{"compound": "Li2InGaTe4", "space_group": "I-4", "method": "r2SCAN+rVV10", "hole eff. mass (ab plane) [m₀]": 0.75, "hole mass parallel to the c-axis [m₀]": 0.60}
{"compound": "SrCaAu4Zn2", "space_group": "R-3m, #166", "method": "r²SCAN", "mean atomic volume [A^3/atom]": 22.3}
{"compound": "YPdGa", "space_group": "Pnma", "method": "r²SCAN", "optical dielectric constant (real part, 633 nm)": -6.3, "imaginary relative permittivity (2nk) at 633 nm": 13}
{"compound": "La2NiGaSi2", "space_group": "Imm2, #44", "method": "r²SCAN", "DOS at EF [per eV per atom]": 0.49}
{"compound": "Ba2MgZn4Sn3", "space_group": "P-4m2, #115", "method": "r²SCAN", "N(EF) with SOC [per eV per atom]": 0.32}
{"compound": "Y6Al2C", "space_group": "Fm-3m", "method": "r²SCAN", "dip position in the reflection spectrum [nm]": 500, "dip reflectance [%]": 44}
{"compound": "Y2Ni7P4", "space_group": "Pmn21, #31", "method": "r²SCAN", "average Bader volume per Y atom [Å^3]": 13.8, "average Bader volume per Ni atom [Å^3]": 11.6, "average Bader volume per P atom [Å^3]": 15.5}
{"compound": "Ca2YZn2", "space_group": "P4/mbm, #127", "method": "r²SCAN", "optical dielectric constant (real part, 633 nm)": -11, "imaginary relative permittivity (2nk) at 633 nm": 15}
{"compound": "Y3MgZn", "space_group": "Cmcm, #63", "method": "r²SCAN", "principal EFG component Vzz at the Mg site [×10²¹ V/m²]": -0.24, "magnitude of CQ(Mg) [MHz]": 1.17, "frequency of the uppermost Mg NQR line [MHz]": 0.345}
{"compound": "rock-salt neptunium bismuthide", "method": "r2SCAN+rVV10", "lightness (L*)": 68, "CIELAB a*": 1, "CIELAB yellow-blue coordinate b*": -1, "chroma in the CIE L*a*b* colour space": 1}
{"compound": "Ta3Ru3Pt2", "space_group": "Pmmm, #47", "method": "r²SCAN", "remark": "metallic, and in good metals electrons carry most of the heat", "B/G ratio": 2.23, "P-wave velocity VP [km s⁻¹]": 5.16, "transverse acoustic velocity [km s⁻¹]": 2.74, "Debye sound velocity vD [km s⁻¹]": 3.06, "Debye temperature θD [K]": 366, "κ_min [W/(m K)]": 0.96}
{"compound": "Y5ScAu6", "space_group": "Immm, #71", "method": "r²SCAN", "computed E_gap [eV]": 0.00}